- GeSi(010) surface (Imm2), slab thickness 3.9 Å, H-passivated: DFT (PBEsol) slab thickness between the outermost non-H nuclei 1.928 Å, shortest distance between non-H atoms 2.358 Å
- delta-GaSe (P63mc), two-dimensional structure, number of layers: 2: DFT-LDA ionisation energy 5.70 eV; vs experiment: GaSe (phase not stated): ionisation energy 5.4 eV
- Ba4In2S5Te2 (P4/mbm), neutral sulfur antisite on the tellurium site (STe), relative to the pure elements, supercell of 26 atoms: DFT-LDA (remark: doubtful: it includes the strain energy of another functional's geometry) formation enthalpy -0.26 eV
- pyrite-type PtBi2 (Pa-3), (001) surface, 13.4 Å film: DFT (PBEsol) D(E) averaged from about 0.2 eV below to about 0.2 eV above EF 0.401 states/eV per atom